First-principles data

Q: What does PET-OMAD-S (machine-learned potential) give for the (100) face of MoTiGe<sub>2</sub>Si<sub>2</sub> [No. 5] (8.4 Å thick film)?
A: The surface energy is 1.68 J/m2.

Q: What does DFT-PBE give for the (11-20) surface of InAuSb2 [R3m] (4.5 Å film)?
A: The surface energy is 0.31 J/m2.